Simulation summary

## Ru4VSi3 (Im-3m, #229)
DFT-r2SCAN results
shear modulus: 141 GPa
Young's modulus: 364 GPa

## NbCuCs2S4 (Imm2, #44)
DFT-r2SCAN results
formation energy: -1.3 eV per atom